Calculated properties

Calculations on cubic ordered TaPtAl0.75In0.25 (space group No. 215) with DD-r2SCANH yield a calculated band gap E_g of 1.09 eV.